Computed values

Task: estimate the r²SCAN+rVV10 result for an O atom (bonded to C, and to Hf of the surface) of intact adsorbed EtCOOH on clean ($\bar{1}$11)-oriented monoclinic HfO$_2$ surface (coverage 0.76 per nm²) (remark: at best metastable, as a reacted form is lower; a bond of the surface opens).
Answer: bond length O-C 1.33 Å, bond length O-Hf (to the surface) 2.03 Å and height above the adsorbate-free surface's top heavy atom 0.7 Å

Task: estimate the r²SCAN+rVV10 result for an O atom (bonded to C and Si) of intact adsorbed SiPh(OMe)3 on bare Mo(110) (coverage 0.65 per nm²).
Answer: bond length O-C 1.42 Å, bond length O-Si 1.64 Å and height above the adsorbate-free surface's top heavy atom 4.5 Å